1. MgSc₄Si₂ (Ibam): DFT (r2SCAN) volume per atom 20.7 Å3/atom
2. V₂MgO₃ (I4/mmm): r2SCAN+U volume per atom 9.9 Å3/atom
3. NiBi₂SiS₆ (I4/mcm): r2SCAN+rVV10 volume per atom 21.0 Å3/atom
4. V₂Pd₃Se₈ (Pbam): DFT (r2SCAN) bulk modulus K 29 GPa
5. Ti₃Na₂N₄(0001) surface (P-3m1): DFT (r2SCAN) vacuum work function 3.68 eV
6. Mn₄NaKAs₂Te₂ (Amm2): r2SCAN+rVV10 volume per atom 25.2 Å3/atom
7. Bi₂RhCo (P-3m1): r2SCAN+rVV10 theoretical energy gap 0.00 eV
8. LiNbO3-type ScFeO₃: the RPA on the spins' coupling (on r2SCAN+U's orbitals) E_AFM − EFM (RPA) -157 meV per magnetic atom, superexchange interaction via one bridging anion in the random-phase approximation -26.2 meV
9. MnTiSi(1 0 1) surface (Pnma): DFT (r2SCAN) vacuum work function 4.01 eV
10. Al₃MnTi₁₂ (P-6m2): DFT (r2SCAN) formation energy -0.21 eV/atom
11. ZrCr₂ZnSe₆ (Pmma): r2SCAN+rVV10 theoretical density 5.50 g/cm3, ΔE vs. competing phases 21 meV/atom, cohesion energy 4.19 eV/atom
12. Mo2SiO5 (R32): hybrid DFT (HSE06) theoretical min. direct gap 1.86 eV, theoretical density 5.11 g/cm3
13. Pt9Si (Cmcm): PET-OMat, harmonic, on a structure that the potential relaxed and DFT didn't minimum optical mode frequency at Γ from a machine-learning force field (MLFF, imaginary modes negative) 28 1/cm, highest Γ-point phonon frequency without LO-TO splitting (machine-learning potential) 365 1/cm, phonon ω_min over cell-doubling q (ML potential, < 0 if imaginary) 15 1/cm, most negative phonon frequency (MLIP, 0 if no imaginary modes) 0 1/cm, highest phonon wavenumber calculated with a machine-learning force field 365 1/cm, average vibrational frequency calculated with a machine-learned force field 128 1/cm
14. IrMn₆Ge (Fm-3m): DFT (r2SCAN) (remark: the magnetic order is undecided) total magnetic moment per atom 0.84 μ_B/atom
15. PdGa2O5 (C2/m): DFT (r2SCAN) theoretical min. direct gap 1.51 eV
16. RuPoBr₆ (P-1): r2SCAN+rVV10 volume per atom 29.8 Å3/atom
17. Cr₂GeO₅ (C2/c): DFT (r2SCAN) maximum altermagnetic spin splitting 0.26 eV, mean altermagnetic spin-splitting energy ⟨ΔE⟩ 0.048 eV, altermagnetic (AM) stabilisation energy ΔE = min(E_non-AM) − min(EAM) 1.6 meV per magnetic atom
18. IrOF₄ (P-1): DFT (r2SCAN) formation energy -1.41 eV/atom
19. Ga₃Ni₅CoGeAs₂ (Pmn2₁): DFT (r2SCAN) theoretical density 8.20 g/cm3, cohesion energy 4.13 eV/atom, total DOS at the Fermi energy 0.291 per eV per atom
20. Ni₉Ge (P4/mmm): DFT (r2SCAN) formation energy 0.04 eV/atom
21. RbLuN₄O₁₂(0 0 1) surface (P-42₁c): DFT (r2SCAN) ionization potential (IP) 8.30 eV
22. BO (Pnnm): r2SCAN+rVV10 volume per atom 10.0 Å3/atom
23. Ti2RuO5 (Pmmm): r2SCAN+U volume per atom 13.9 Å3/atom
24. ZrGa₂O₃ (P4/nmm): DFT (r2SCAN) theoretical energy gap 0.00 eV